Simulation summary

Q: What does r²SCAN give for interstitial Ge at the perfect screw dislocation in Si (Fd-3m) (Burgers vector 1/2⟨110⟩, line along ⟨110⟩, core structure: glide set, reconstructed with a double period, one defect per 15.4 Å of line) (remark: this method missed its lab check)?
A: The Eb to the dislocation (Eb > 0 attractive), EF at midgap, q_core = 0, q_bulk = +2 is 2.78 eV, the binding energy to the dislocation in charge state 0 (positive = attractive) is 2.84 eV and the binding energy to the dislocation in charge state -1 (positive = attractive) is 3.13 eV.

Task: estimate the r²SCAN result for fluorine interstitial at the Ga-core 90-degree Shockley partial in GaSb (gallium(III) antimonide) (F-43m, #216) (Burgers vector 1/6⟨112⟩, line along ⟨110⟩, glide plane (111), core structure: glide set, with the double-period reconstruction, one defect per 17.3 Å of line) (remark: this method missed its lab check in Si; depends on the cell, as carriers may sit on the other dislocation).
Answer: Eb to the dislocation (Eb > 0 attractive), EF at midgap, q_core = 0, q_bulk = -1 1.06 eV and binding energy to the dislocation in charge state -1 (positive = attractive) 0.13 eV

Task: estimate the r²SCAN result for interstitial Be at the P core of the 90° Shockley partial in InP (F-43m) (Burgers vector 1/6⟨112⟩, line along ⟨110⟩, glide plane (111), core structure: glide set, with the double-period reconstruction, one defect per 16.7 Å of line) (remark: this method missed its lab check in Si).
Answer: Eb to the dislocation (Eb > 0 attractive), EF at midgap, q_core = 0, q_bulk = +2 1.28 eV

Q: What does r²SCAN give for Ti on Ga's site at the threading mixed (a+c) dislocation in GaN (P63mc) (Burgers vector 1/3⟨11-23⟩, line along [0001], glide plane (1-100), lowest core structure found, one defect per 10.4 Å of line) (remark: this method missed its lab check in Si; may not be converged with the cell's size; the clean core glided as it trapped holes)?
A: The binding energy to the dislocation (positive = attractive) at a Fermi level 0.5 eV above the VBM is 0.93 eV and the binding energy to the dislocation (positive = attractive) at a Fermi level 1.99 eV above the VBM is 1.30 eV.

Q: What does HSE06 on r2SCAN geometries give for Ge on Ga's site at the As core of the 30° Shockley partial in GaAs (F-43m) (Burgers vector 1/6⟨112⟩, line along ⟨110⟩, glide plane (111), core structure: glide set, with its core atoms paired along the line, one defect per 16.0 Å of line) (remark: the same calculation in r2SCAN missed its lab check in Si; includes the potential of a charged line, which depends on the cell)?
A: The binding energy to the dislocation (positive = attractive) at a Fermi level 0.12 eV above the VBM is 0.02 eV and the binding energy to the dislocation (positive = attractive) at a Fermi level 0.93 eV above the VBM is 0.50 eV.

Task: estimate the r²SCAN result for magnesium interstitial at a perfect basal screw dislocation with b = 1/3⟨11-20⟩ in AlN (aluminium nitride) (P6_3mc, #186) (Burgers vector 1/3⟨11-20⟩, line along ⟨11-20⟩, core structure: shuffle set, in the middle of a six-membered ring, one defect per 12.4 Å of line) (remark: this method missed its lab check in Si; the core shifts or is rebuilt, so it depends on the defects' spacing).
Answer: Eb to the dislocation (Eb > 0 attractive), EF at midgap, q_core = +1, q_bulk = +2 2.33 eV, binding energy to the dislocation in charge state +2 (positive = attractive) 1.51 eV, binding energy to the dislocation in charge state +1 (positive = attractive) 4.72 eV, binding energy to the dislocation in charge state 0 (positive = attractive) 5.94 eV and binding energy to the dislocation in charge state -2 (positive = attractive) 6.77 eV

Task: estimate the dielectric-dependent r2SCAN hybrid on r2SCAN geometries result for C-site S impurity at the basal 90° Shockley partial dislocation with Si core in SiC (carborundum) (P6_3mc, #186) (4H polytype, Burgers vector 1/3⟨1-100⟩, line along ⟨11-20⟩, glide plane (0001), core structure: glide set, with the single-period reconstruction, one defect per 12.3 Å of line) (remark: the same calculation in r2SCAN missed its lab check in Si).
Answer: binding energy to the dislocation in charge state +2 (positive = attractive) 1.34 eV

Q: What does dielectric-dependent r2SCAN hybrid on r2SCAN geometries give for interstitial Na at the ⟨a+c⟩ mixed TD in ZnO (zinc monoxide) (P6_3mc, #186) (Burgers vector 1/3⟨11-23⟩, line along [0001], glide plane (1-100), lowest core structure found, one defect per 10.4 Å of line) (remark: the same calculation in r2SCAN missed its lab check in Si; may not be converged with the cell's size)?
A: The binding energy to the dislocation in charge state +1 (positive = attractive) is 1.50 eV.

Task: estimate the dielectric-dependent r2SCAN hybrid on r2SCAN geometries result for Li_i at the Lomer dislocation in C (carbon) (Fd-3m, #227) (Burgers vector 1/2⟨110⟩, line along ⟨110⟩, glide plane (001), core structure: 5/7 ring, one defect per 10.1 Å of line) (remark: the same calculation in r2SCAN missed its lab check in Si; the crystal between the cell's cores is strongly sheared).
Answer: Eb to the dislocation (Eb > 0 attractive), EF at midgap, q_core = 0, q_bulk = +1 3.67 eV

Q: What does RPBE on PBEsol geometries give for Re_Al at the 60° 1/2⟨110⟩ dislocation in Al (aluminium) (Fm-3m, #225) (Burgers vector 1/2⟨110⟩, line along ⟨110⟩, glide plane (111), one defect per 8.5 Å of line) (remark: the same calculation in r2SCAN missed its lab check)?
A: The binding energy to the dislocation (positive = attractive) is 0.14 eV.

Q: What does r²SCAN give for Ge on P's site at the B core of the 30° Shockley partial in BP (F-43m) (Burgers vector 1/6⟨112⟩, line along ⟨110⟩, glide plane (111), core structure: glide set, with its core atoms paired along the line, one defect per 12.8 Å of line) (remark: this method missed its lab check in Si; includes the potential of a charged line, which depends on the cell)?
A: The binding energy to the dislocation (positive = attractive) at a Fermi level 0.15 eV above the VBM is 0.35 eV and the binding energy to the dislocation (positive = attractive) at a Fermi level 1.15 eV above the VBM is 0.15 eV.

Q: What does HSE06 on r2SCAN geometries give for lithium interstitial at the B-core 30-degree Shockley partial in BAs (boron monoarsenide) (F-43m, #216) (Burgers vector 1/6⟨112⟩, line along ⟨110⟩, glide plane (111), core structure: glide set, with its core atoms paired along the line, one defect per 13.5 Å of line) (remark: the same calculation in r2SCAN missed its lab check in Si; includes the potential of a charged line, which depends on the cell)?
A: The binding energy to the dislocation (positive = attractive) at a Fermi level 0.12 eV above the VBM is 0.99 eV and the binding energy to the dislocation (positive = attractive) at a Fermi level 1.16 eV above the VBM is 0.99 eV.

Task: estimate the r2SCAN on PBEsol geometries result for Ta-site S impurity at the screw dislocation (b = 1/2⟨111⟩) in Ta (elemental tantalum) (Im-3m, #229) (Burgers vector 1/2⟨111⟩, line along ⟨111⟩, one defect per 8.5 Å of line) (remark: this method missed its lab check).
Answer: binding energy to the dislocation (positive = attractive) 1.03 eV

Q: What does HSE06 on r2SCAN geometries give for Ge-site Ag impurity at the 30-degree Shockley partial dislocation in Ge (germanium) (Fd-3m, #227) (Burgers vector 1/6⟨112⟩, line along ⟨110⟩, glide plane (111), core structure: glide set, with its core atoms paired along the line, one defect per 16.1 Å of line) (remark: the same calculation in r2SCAN missed its lab check in Si; an electronic state is unsure)?
A: The binding energy to the dislocation in charge state -1 (positive = attractive) is 1.45 eV.

Q: What does RPBE on PBEsol geometries give for Si_Au at the 60° 1/2⟨110⟩ dislocation in Au (gold) (Fm-3m, #225) (Burgers vector 1/2⟨110⟩, line along ⟨110⟩, glide plane (111), one defect per 8.7 Å of line) (remark: the same calculation in r2SCAN missed its lab check in other metals)?
A: The binding energy to the dislocation (positive = attractive) is 0.24 eV.

Task: estimate the RPBE on PBEsol geometries result for F in an interstitial site at the mixed dislocation with b = (1/2)⟨111⟩ and a 71° angle between line and Burgers vector in Nb (columbium) (Im-3m, #229) (Burgers vector 1/2⟨111⟩, line along ⟨111⟩, glide plane (110), one defect per 8.5 Å of line) (remark: the same calculation in r2SCAN missed its lab check in other metals).
Answer: binding energy to the dislocation (positive = attractive) 0.68 eV